DFT-PBEsol predicts that monoclinic HfO2 (011) twin boundary, Y on Hf site (q = -1, boundary area per solute 1.13 nm²) (remark: not checked against measurements; no finite-size charge correction; the two grains differ in potential) has an E_seg at the most stable segregation site, relative to a substitutional site in bulk HfO2 (negative if bound) of -0.90 eV.